DFT results

| compound | space group | case | functional | remark | highest zone-center phonon [cm-1] |
|---|---|---|---|---|---|
| HfZrGe2O8 | Cmmm, orthorhombic | - | DFT-PBEsol | without LO-TO splitting | 787 |
| SrCa2Ga | P4/mmm, tetragonal | - | DFT-HSE06 | without LO-TO splitting | 168 |
| YNbS4 | P2/c | on the lattice of LaNbS4 | DFT-HSE06 | without LO-TO splitting | 407 |
| TaZrC | P3m1, trigonal | - | PET-OMAD-S (machine-learned potential) | without LO-TO splitting | 609 |